DFT (r2SCAN) gives NbRuB [Pmma] an E_f of -0.6 eV/atom. r²SCAN+rVV10 predicts that Mg2SnSe4 [Imma] has an E_f of -1.0 eV/atom. DFT (r2SCAN) predicts that BaAl2O(BO3)2 [Cmcm] has a density of 3.32 g/cm^3, an energy above the convex hull of competing phases of 67 meV per atom and a cohesive energy (E_coh) of 6.47 eV/atom. hybrid DFT (HSE06) gives La2ZnO4 [I4/mmm] a theoretical minimum direct band gap of 2.98 eV and a theoretical E_g^SOC of 2.12 eV. DFT (r2SCAN) gives Mg4V5O9 [P-31m] a net spin moment of 0.0 μB per atom. DFT-PBEsol predicts that Al5GeP4 [I-4m2] has a net spin moment of 0.0 μB per atom. DFT (r2SCAN) gives KNaBa2B12Se2 [C2221] a theoretical VBM–CBM gap of 0.6 eV. DFT (r2SCAN) predicts that MgPtGa2(113) [Cmcm] has an E_surf of 1.1 J m⁻². r²SCAN+rVV10 predicts that Bi2Se2S [R-3m] has a V/N of 28 A^3/atom. the study of a defect (r²SCAN, against HSE06's band edges, with one trapped carrier's self-interaction removed) predicts that an aluminum dopant on a germanium site (Al(Ge)) in ZnGa2GeN4 [Pmn21] has a formation energy of the defect with the Fermi level at mid-gap, under growth conditions that favour it of 0.99 eV. RPBE predicts that NiZnAs(210) [F-43m] (remark: relaxed again to a volume 9% larger than its try's) has an energy of hydrogen adsorption with the revised Perdew–Burke–Ernzerhof (RPBE) functional of -0.23 eV. DFT (r2SCAN) predicts that LuTa2C3 [C2/m] has a bulk modulus B_0 of 268 GPa.